DFT results

PBEsol ΔSCF on r²SCAN+rVV10 geometries predicts that a surface F atom (bonded to Si, and to Hf of the adsorbate; 0.5 Å below the adsorbate-free surface's top heavy atom) beside intact adsorbed HfCl4 on amorphous SiO2 with 4.1 F per nm² (coverage 0.69 per nm²) (remark: its lab check passed, but had no case like this; one small patch, and a learned potential made the glass; the surface is metastable, as it has a lower form) has a core-level F 1s binding energy (from the vacuum level of the adsorbate-free surface, calibrated to one measured line) of 693.62 eV.
r²SCAN with a full core hole predicts that an O atom (of a hydroxyl; neighbours Zn at 1.99 Å (which has 4 O), In at 2.18 Å (6 O), Zn at 2.31 Å (5 O); H at 0.978 Å; 0.98 Å from the defect) at interstitial H (charge +1; as a hydroxyl; nearest metals Zn at 2.3 Å, In at 2.5 Å, Zn at 2.6 Å, Ga at 2.6 Å and Zn at 2.8 Å) in amorphous InGaZnO4 (1 eV broadening applied, energy calibrant: measured ZnO peak) (remark: such values missed their lab check; a learned potential made the glass) has an onset of the O K-edge absorption (where the cross-section reaches 0.25 Mb) of 533.25 eV, a centroid of the O K-edge absorption (over 528 to 548 eV) of 539.52 eV, a peak energy of the O K-edge absorption (1st of 3 peaks) of 535.9 eV, a peak energy of the O K-edge absorption (2nd of 3 peaks) of 538.9 eV and a peak energy of the O K-edge absorption (3rd of 3 peaks) of 546.3 eV.
ωB97M-V//r²SCAN+rVV10 gives H2O adsorbed on hydroxylated monoclinic HfO2(001) with 7.6 × 10¹⁴ bridging OH per cm² (molecularly adsorbed at 0.95 per nm²) (remark: not checked against measurements) an adsorption energy (negative if bound) of -0.97 eV.